First-principles data

- Mg3CdAg2 (space group P4/mmm): PBEsol softest optical mode frequency at q = 0 (negative if unstable) 69.15 1/cm, optical reflectance for 589 nm light 86.53 %, 589 nm refractive index 1.123, k (589 nm) 5.369, 193 nm refractive index 0.458, k (193 nm) 1.376
- Mg<sub>2</sub>Hg<sub>2</sub>S<sub>3</sub>Te (space group No. 47): SevenNet-l3i5 (machine-learned potential) softest optical mode frequency at q = 0 (negative if unstable) -99.70 1/cm
- AgHg<sub>2</sub>GaSe<sub>2</sub>S<sub>2</sub> (space group No. 1): PET-OMAD-S (machine-learned potential) softest optical mode frequency at q = 0 (negative if unstable) 20.07 1/cm
- C<sub>10</sub>H<sub>8</sub>Br<sub>2</sub>Cl<sub>2</sub>N<sub>2</sub>Pt (space group No. 2), under 2 GPa pressure: HSE06+D3(BJ) softest optical mode frequency at q = 0 (negative if unstable) 46.83 1/cm